r2SCAN run on hexagonal ordered Mo₀.₅W₀.₅C (P6̄m2) finished: volumetric mass density = 12.15 g/cm³, average nearest-neighbor distance = 2.196 angstrom, a = 2.911 angstrom, cell length c = 5.656 angstrom, average distance from the W site to its 6 nearest neighbors = 2.196 angstrom
WC run on Pb3ZrTiRuO9 (Amm2), +2.4% biaxial strain in the (100) plane finished: magnetic moment per atom = 0.12 μB per atom